Calculated properties

crystal  space group  system  theory  remark  result  observed
SnAg₂Sb  P2₁/m, No. 11  neutral Ag_Sn defect, 32-atom host supercell  rev-vdW-DF2  -  density of electronic states g(E) within roughly 0.4 eV on either side of the Fermi level 0.374 states/eV per atom  -
AuPtCa₄  -  film with its surfaces parallel to the (101) planes, parent-cubic {111} orientation, thickness of about 12 Å, with replacement of the outermost calcium by magnesium  r²SCAN  -  WF 3.8 eV  -
RhTi₂S₄  C2/m, No. 12  -  GGA-PBEsol  -  min. optical phonon freq. at Γ (imag. as negative) 150.2 cm-1  -
Zn₂Au₂Pd₅  C2/m, No. 12  (010) surface plane, 6.0 Å thick  MACE-MPA-0 (machine-learned potential)  -  γ_surf 1.3 J/m2  -
TaSn4Se10  P-3m1  neutral Sn vacancy (site 2 of 2), 45-atom cell  r2SCAN+rVV10  doubtful: the cells may differ in a second way, such as a distortion that only some of them made, so their differences needn't come from the stated change  density of electronic states g(E) within roughly 0.4 eV on either side of the Fermi level 0.174 states/eV per atom  -
Y4RuIr  C2/c  -  SCAN+rVV10  -  density of electronic states g(E) within roughly 0.4 eV on either side of the Fermi level 0.760 states/eV per atom  -
CuGaAl  P4/nmm  (100) surface, 22.4 Å film  r2SCAN+D3(BJ)  -  WF 4.6 eV  -
W₂Mo₄Si₃  C2, No. 5  -  r²SCAN  -  mean W–neighbor distance (4 nearest neighbors) 2.465 Å; mean Mo–neighbor distance (4 nearest neighbors) 2.447 Å  -
SrCa5Zn4Ga2  P3m1  -  r²SCAN  -  ΔHf -0.3 eV/atom  -
GaCo₂Fe  Fm-3m, No. 225  -  GGA-PBEsol  -  unit-cell parameter a 5.660 Å  a = 5.737 Å (L2_1)
CoZrScGe₂  C2/m, No. 12  -  HSE06  -  density of electronic states g(E) within roughly 0.4 eV on either side of the Fermi level 0.355 states/eV per atom  -
AuNiBi2  P-3m1  -  GGA-PBEsol  -  density of electronic states g(E) within roughly 0.2 eV on either side of the Fermi level 0.474 states/eV per atom; mean Fermi speed 6.165 10⁵ m/s  -
SbSeCl  -  I_Se defect in a sheet, substituted fraction x = 1/10  r²SCAN  doubtful  WF 4.7 eV  -
Sn₃Ba₂O₈  C2/m, No. 12  -  LDA  -  electron effective mass 0.36 m_e  -
InAuNi₂  I-4m2, No. 119  (100) surface plane, 7.6 Å thick  GGA-PBEsol  -  γ_surf 1.6 J/m2  -
Cu₂AuLa₂  P4/mbm, No. 127  Cd_Cu defect, substituted fraction x = 1/12  HSE06  -  density of electronic states g(E) within roughly 0.4 eV on either side of the Fermi level 0.670 states/eV per atom  -
RhRu₁₅  Amm2, No. 38  -  optB88-vdW  -  density of electronic states g(E) within roughly 0.4 eV on either side of the Fermi level 0.838 states/eV per atom  -
TlBeBr₃  C2/m, No. 12  -  r²SCAN  -  V/N 30 Å3/atom  -
AgCoRu₂  P3m1, No. 156  -  MACE-MPA-0 (machine-learned potential)  -  min. optical phonon freq. at Γ (imag. as negative) 62.17 cm-1  -
YSi₂  P6/mmm, No. 191  Na_Si defect, 2.78% Na substitution  r2SCAN+D3(BJ)  -  density of electronic states g(E) within roughly 0.4 eV on either side of the Fermi level 0.490 states/eV per atom  -
ZrGe₃  Cmcm, No. 63  (001) surface plane, 9.6 Å thick  HSE06  -  WF 4.3 eV  -
BSeS  P-1, No. 2  -  r2SCAN+D3(BJ)  -  hole effective mass (harmonic mean over directions) 0.815 m_e  -
Fe2IrAl3  P4/mmm  (110) surface, 6.2 Å film  mBEEF  doubtful: it includes the strain energy of another functional's geometry  γ_surf 2.1 J/m2  -
Al₂Rh₃Mo  P4/mmm, No. 123  Cu_Rh defect (13-fold site), substituted fraction x = 1/12  r2SCAN+rVV10  -  density of electronic states g(E) within roughly 0.4 eV on either side of the Fermi level 0.421 states/eV per atom  -
NaCsTe  P4/nmm, No. 129  -  HSE06  -  computed band gap 2.8 eV  -
PbSr₃Te₄  P4/mmm, No. 123  neutral Srᵢ defect, 32-atom host supercell  r²SCAN  -  greatest distance moved by any host atom 3.502 Å  -
PbO₂  -  film with its surfaces parallel to the (110) planes, thickness ≈ 9 Å  vdW-DF2  -  ionization potential (IP) 7.3 eV  -
MgCaSbI  R-3m, No. 166  two-dimensional structure, thickness 1 layer  r2SCAN+D3(BJ)-ATM+SOC  -  ΔHf -1.3 eV/atom  -
ThCr2Si2-type TbFe2Ge2  I4/mmm  -  HSEsol  doubtful: the run may have ended in a false, metastable or unconverged electronic or spin state  density of electronic states g(E) within roughly 0.2 eV on either side of the Fermi level 0.906 states/eV per atom; spin polarization P close to the Fermi level -73.24 %; maximum site-projected spin moment 6.099 Bohr magnetons  -
La2Ti2SiO9  C2/m  Mn substituting for Ti (site 1 of 2), 1 in 4  r²SCAN  -  unit-cell parameter a 16.95 Å; lattice constant b 5.680 Å; c lattice constant 7.677 Å; mean dopant–neighbour distance over the 6 closest atoms 1.888 Å; ΔV/V (per-atom volumes) -1.241 %  -
SrLiP  P-6m2, No. 187  (11-20) surface plane, 10.6 Å thick  TASK  -  electron affinity χ 0.9 eV  -
ZnCs₂Po₂  C2/c, No. 15  Rb_Cs defect, substituted fraction x = 1/12  HSE06  -  computed max. energy gap near EF 2.030 eV; computed E_gap (HOMO-LUMO) 2.030 eV  -